Calculated properties

| Crystal | Space group | Method | Average Se-site bond length (6 nearest neighbors) [Å] |
|---|---|---|---|
| SrPb5Se6 | C2/m | HSE06 hybrid DFT | 3.097 |